Simulation summary

compound, symmetry, case, functional, remark, result
gas-phase reaction ReCp(C2Me2)(CO)2 → ReCp(C2Me2)(CO) + CO, -, C2Me2: 2-butyne, r2SCAN-D4//PBE0-D3(BJ), not checked against measurements, "bond dissociation enthalpy, ΔH_298 176.9 kJ mol⁻¹"
"initially unpassivated, dimerized germanium (100) in the buckled p(2×2) structure, after adsorbing 3.1 bromine atoms per nm²", -, simulation cell with a 1.28 nm² cross-section parallel to the surface, r2SCAN+rVV10, from a provisional projection, "bond-averaged Br-Ge ICOHP for added Br atoms with Ge coordination number 1 -5.75 eV; avg. Br-Ge bond order from ICOBI, added Br on 1 Ge 0.92"
amorphous In-Ga-Zn oxide (In:Ga:Zn = 1:3:2), -, "Zn atom (neighbours O at 1.92, 1.96 and 1.98 Å; H at 1.76 Å; nearest metal Ga at 2.96 Å; 1.76 Å from the defect) at interstitial H (charge -1; as H on metal; nearest metals Zn at 1.8 Å, In at 1.8 Å, Ga at 2.6 Å, Zn at 2.9 Å and Zn at 3.0 Å)", HSE06 ΔSCF on r2SCAN geometries, "not checked against measurements; a learned potential made the glass; usually not the lowest form at this charge; without the cell's charged background, about 0.2 eV higher per unit of positive charge", "Zn 2p chemical shift in binding energy, referenced to the average of all Zn sites in the defect-free film -0.22 eV"
the aqueous reaction HBr + W(O)2(OH)(OW(O)2(OH)) → W(O)2Br(OH) + W(O)2(OH)2, -, "undissociated molecules at 1 mol/L in pure water, no explicit solvent", r2SCAN-D4/SMD//B3LYP-D4, checked against only a few measurements, ΔrG(25 °C) -5.3 kJ mol⁻¹
rutile (TiO2), -, "substitutional Al impurity at the Ti site, charge 0, spin 1/2, about C1 symmetry, nucleus: O with 1 Al at 1.95 Å and 2 Ti at 2.16 to 2.17 Å, with the most spin", hybrid DFT (HSE06), -, site-projected net spin of p character (PAW sphere) 0.705 electrons
an isolated pair of neutral Li and B atoms, -, "lowest electronic state found, head-on collision, by centre-of-mass energy", scalar-relativistic r2SCAN, not checked against measurements, turning-point distance for a collision energy of 1000 eV 0.121 angstrom; turning-point distance for a collision energy of 3000 eV 0.0539 angstrom
gas-phase abstraction pathway from RhCl(PF3)2 + SiCl3 to Rh(PF3)2 + SiCl4, -, -, r2SCAN-D4//ωB97X-D3(BJ), the same calculation in ωB97M-V missed its lab check on transition metals' reaction enthalpies, enthalpy change from reactants to products at 298 K -70.4 kJ mol⁻¹
Rh, Fm-3m, "vacancy, larger supercell with 256 lattice sites", DFT-PBEsol, "the same calculation in r2SCAN missed its lab check on diffusion in compounds, but not in pure metals", migration energy barrier 2.04 eV
bare monoclinic HfO2(-111), -, "C atom (bonded to 3 H and N; C-N 1.46 Å) of intact adsorbed Hf(NMe2)4, coverage 0.76 per nm²", HSE06 ΔSCF on r2SCAN+rVV10 geometries, "its lab check passed, but had no case like this", "C 1s core-level binding energy (CLBE, from the surface's pre-adsorption vacuum level, aligned to one measured peak) 290.89 eV"
"missing O atom with H added, near the boundary of amorphous Al2O3 on amorphous InGa3Zn2O8", -, "depth in a-Al2O3 = 5.2 Å, relative to interface 1", HISS, one site in one model; shallow levels aren't counted; the passivant doesn't stay bonded at the defect, thermodynamically stable charge state with EF at the valence band maximum of amorphous InGa3Zn2O8 3 e; equilibrium charge state at EF = EC in a-InGa3Zn2O8 1 e
isolated Li⁰–Bi⁰ atom pair, -, "lowest electronic state found, relative to the separated-atom limit", scalar-relativistic r2SCAN, "not checked against measurements; lacks spin-orbit coupling, which matters here", pair potential V(r) at r = 1.3 Å 13.78 eV; pair potential V(r) at r = 1.4 Å 9.727 eV; pair potential V(r) at r = 1.5 Å 6.972 eV; pair potential V(r) at r = 1.6 Å 4.759 eV; pair potential V(r) at r = 1.8 Å 1.853 eV; pair potential V(r) at r = 2 Å 0.274 eV
gas-phase bond fission of InH(OH) yielding In(OH) + H, -, -, PBE0-D3(BJ)//ωB97X-D3(BJ), not checked against measurements, bond dissociation energy (BDE) at 0 K 0.88 eV
the gas-phase dissociative electron attachment e⁻ + GaF3(PMe3) → GaF2(PMe3) + F⁻, -, -, r2SCAN-D4//ωB97X-D3(BJ), not checked against measurements, "Eth (thermochemical, 0 K) 2.26 eV"
reaction H2* + I* → HI* + H* on Al-terminated γ-TiAl(110), -, -, harmonic transition-state theory on r2SCAN+rVV10//rev-vdW-DF2, "the same calculation in rev-vdW-DF2 missed its lab check on barriers; probably too high; only an estimate, as no saddle converged; the slab's lower magnetic state isn't used", "200 °C forward rate constant per site at unit coverages, log10(k/s⁻¹) -5.8; 300 °C forward rate constant per site at unit coverages, log10(k/s⁻¹) -2.8; 400 °C forward rate constant per site at unit coverages, log10(k/s⁻¹) -0.8; 300 °C reverse rate constant per site at unit coverages, log10(k/s⁻¹) 5.1"
polar Pca2₁ phase of Hf0.5Zr0.5O2 with 9.38 cat.% Sr and compensating vacancies on 4.69% of O sites, -, "fully relaxed, single Zr15Hf14Sr3O61 SQS", DFT (LDA), not checked against measurements, cell length a 5.209 angstrom; b-axis lattice constant 5.047 angstrom; cell length c 5.099 angstrom
clean RuAl(110), -, "surface Al atom (bonded to 6 Ru and 4 Al, and to Al of the adsorbate; 0.1 Å below the adsorbate-free surface's top heavy atom) beside intact adsorbed AlEt3, adsorbed at a surface density of 1.00 × 10¹⁴ per cm²", r2SCAN ΔSCF on r2SCAN+rVV10 geometries, "its lab check passed, but had no case like this", "Al 2p3/2 binding energy shift relative to the substrate peak 0.11 eV; Al 2p3/2 CLS in the initial-state approximation, relative to the substrate peak 0.27 eV; relaxation contribution to the Al 2p3/2 chemical shift with respect to the substrate peak -0.16 eV"
2H-MoSe2, P63/mmc, H interstitial, r2SCAN+rVV10 with HSE06 band edges, not checked against measurements, "E_ZPL (hole capture, initial charge 0) 1.06 eV; lattice reorganization energy λ (h⁺ capture, initial q = 0) 0.14 eV; mean phonon energy of the q → q + 1 hole-capture transition with q = 0 26 meV; lower-bound Huang-Rhys factor for capture of a hole by the defect with charge 0 5.4; classical hole capture barrier (q = 0) 1.51 eV; FWHM at 300 K of the luminescence from hole capture by a centre of charge 0 0.21 eV"
"plasma-free ALD of Ru metal on Ru(0001) by successive pulses of Ru(CH2CHCHCH2)(CO)3, O2 and NH3", -, "doses: 10 Pa for 2 s then 100 Pa for 10 s then 100 Pa for 10 s, with 5 s purges", a mean-field microkinetic model on RPBE//rev-vdW-DF2 (worse than guessing on published processes), "this model missed its lab check; the precursor already loosens a ligand as it lands; the model has no sink for the precursor's carbon, so any that stays limits growth; self-limited growth", net Ru growth per cycle at 200 °C 2.5 atoms/nm²; net Ru growth per cycle at 300 °C 4.5 atoms/nm²; net Ru growth per cycle at 400 °C 4.3 atoms/nm²
am-InGaZnO4, -, "O atom (bonded to 2 In, 1 Ga and 1 Zn; 3.20 Å from the defect) at an O vacancy holding one H (charge -1; as H on metal; the missing O was bonded to 2 In and 1 Zn; nearest metals In at 1.9 Å, Zn at 2.2 Å, In at 2.2 Å, Ga at 3.3 Å and Ga at 3.6 Å)", LAK on r2SCAN geometries, "such values missed their lab check; a learned potential made the glass; it may ionize in a larger cell; metals trap two of the electrons, and in HSE06 such forms are almost never as stable as charge +1; includes a lasting rearrangement of the glass", ¹⁷O quadrupolar coupling constant C_Q 2.81 MHz
the reaction MoO2Cl2* → MoOCl2* + O* on Mo(110) precovered with 10.7 O per nm², -, 1.12 nm² cell, harmonic transition-state theory on RPBE//rev-vdW-DF2, "the layer has a lower arrangement that the search missed; the barrier may be far too high, as the path may not begin at the reactant's lowest pose; the layer rearranges into a higher form than its reference, and a lower one may exist; may be too fast, as any rise to the separated fragments isn't counted", "log10 of the reactive uptake coefficient at 300 °C, excluding site blocking by the layer -5.9"
uncharged aqueous species [Ni(C2H2O2S)(H2O)4], -, "octahedral, triplet, ligand bound by 1 carboxyl O and 1 thiol S; ligand, in any protonation state: thioglycolate", ωB97M-V/SMD//B3LYP-D4 with 12 explicit outer waters, -, sum of IAO charges on the outer-shell water molecules -0.06 e
gas-phase reaction Si(CH3)3(N(C(CH3)(NCH3))(CH3)) → Si(CH3)3(NC(CH3)(NCH3)) + CH3, -, -, r2SCAN+rVV10//PBE0-D3(BJ), "not checked against measurements; a species has a lower, rearranged form", molar enthalpy of reaction at 298 K 299.2 kJ mol⁻¹
"aqueous conversion of [Sb(H2PO4)(OH)2(H2O)2] (roughly square pyramidal, singlet, ligand bound by 1 phosphoryl O, protonated at phosphoryl O ×2) to [Sb(H2PO4)(OH)2] (trigonal pyramidal, singlet, ligand bound by 1 phosphoryl O, protonated at phosphoryl O ×2)", -, "balanced by liquid water; ligand, in any protonation state: phosphate", PBE0-D3(BJ)/SMD//B3LYP-D4 with no outer waters, not checked against measurements, standard Gibbs free energy change at 25 °C -6.3 kJ mol⁻¹
isolated O⁰–Fe⁰ atom pair, -, "lowest state found, impact parameter b = 0, vs. Ecm", scalar-relativistic LDA, not checked against measurements, turning-point distance for a collision energy of 1000 eV 0.3747 angstrom; turning-point distance for a collision energy of 3000 eV 0.2332 angstrom